SrGa2B2O7 [Cmcm] | r²SCAN | rigidity modulus: 39 GPa | modulus of elasticity in tension: 103 GPa
Zr6AlGe [Fm-3m, #225] | r²SCAN | rigidity modulus: 53 GPa | modulus of elasticity in tension: 136 GPa
Ba2Ti6O13 [C2/m, #12] | r2SCAN+U+rVV10 | rigidity modulus: 71 GPa | modulus of elasticity in tension: 183 GPa
GaAlO3 [R-3] | r²SCAN | rigidity modulus: 127 GPa | modulus of elasticity in tension: 325 GPa
Ba3PtO4 [Pmm2, #25] | r²SCAN | rigidity modulus: 44 GPa | modulus of elasticity in tension: 114 GPa
Ni3Ge2Si [P21/c, #14] | r²SCAN | rigidity modulus: 77 GPa
Hf2N2Te [C2/c] | r²SCAN | rigidity modulus: 49 GPa | modulus of elasticity in tension: 126 GPa
full-Heusler LiIrGa2 | r2SCAN+rVV10 | rigidity modulus: 45 GPa | modulus of elasticity in tension: 121 GPa
LaOI (lanthanum oxyiodide) [R-3m, #166] | r²SCAN | rigidity modulus: 13 GPa | modulus of elasticity in tension: 32 GPa
AlV2O4 [Fd-3m, #227] | r²SCAN | rigidity modulus: 92 GPa | modulus of elasticity in tension: 242 GPa
Be4PoSe3 [I-42m] | r2SCAN+rVV10 | rigidity modulus: 50 GPa | modulus of elasticity in tension: 122 GPa
Bi6Cu5O12 [P-1, #2] | GGA-PBEsol | rigidity modulus: 22 GPa | modulus of elasticity in tension: 58 GPa
La2YThN4 [P2/c, #13] | r²SCAN | rigidity modulus: 84 GPa | modulus of elasticity in tension: 213 GPa
Mn3Ga4 [C2/m] | r²SCAN | rigidity modulus: 39 GPa | modulus of elasticity in tension: 100 GPa
CuMg2AlSe4 [Pmn21, #31] | r2SCAN+rVV10 | rigidity modulus: 21 GPa | modulus of elasticity in tension: 56 GPa
HfMoN [P4/nmm] | r²SCAN | rigidity modulus: 157 GPa | modulus of elasticity in tension: 395 GPa